Compound, System, Theory, Remark, Result
the reaction Rh(MeCp)(chd)* + O* → Rh(MeCp)* + cyclo[CH(O)CHCH2CH2CHCH]* on Rh(211) precovered with 7.9 O per nm², "1.78 nm² cell, chd: 1,3-cyclohexadiene", RPBE//rev-vdW-DF2, "the layer rearranges into a higher form than its reference, and a lower one may exist; an adsorbate's ring lies on the surface, and has nearly left its metal; the barrier may be too low, as DFT didn't follow the whole path; an earlier saddle may be higher", activation barrier from the separately adsorbed reactants 1.18 eV
(100)-(2×1) Si0.5Ge0.5 with one F on each dimer atom, "etch step (*Ge)GeF3 + HF(g) → *GeH + GeF4(g) (HF breaking the last Ge-Ge back bond; once the site has reacted with 2 F2), 1.22 nm^2 surface supercell", transition-state theory on r²SCAN+rVV10, this method missed its lab check on barriers; one random arrangement of the alloy, "log10 of the rate of crossing the barrier in s⁻¹ (from the gas at 1 Torr, per free site, 25 °C) -20.7; log10 of the rate of crossing the barrier in s⁻¹ (from the gas at 1 Torr, per free site, 250 °C) -10.8; log10 of the rate of crossing the barrier in s⁻¹ (from the gas at 1 Torr, per free site, 600 °C) -5.5; log10 of the rate constant of crossing the barrier in s⁻¹ (from the adsorbed state, 25 °C) -18.5; log10 of the rate constant of crossing the barrier in s⁻¹ (from the adsorbed state, 250 °C) -5.4; log10 of the rate constant of crossing the barrier in s⁻¹ (from the adsorbed state, 600 °C) 1.6"
Rh_4 on fully CH3-terminated Si(111) (one CH3 on each top Si atom), "lowest-energy 2D structure, lying flat", r²SCAN+rVV10, may include a change of the surface itself; an atom lies within the surface; the lowest form lies wholly beneath the top layer; the flat form isn't level, shortest Rh-Rh distance within the cluster 2.79 Å; shortest distance to a surface Si atom 2.36 Å; adhesion energy against the free cluster frozen in this shape (positive if bound) 16.76 eV
a-InGaZnO (In:Ga:Zn = 1:4:1), "Ga atom (bonded to 4 O at 1.81 to 1.88 Å) (the lower in coupling of 2 such), sample 4, generated by quenching, no defect introduced", r²SCAN with semicore states, such values missed their lab check; a learned potential made the glass, quadrupole coupling C_Q of ⁷¹Ga 17.6 MHz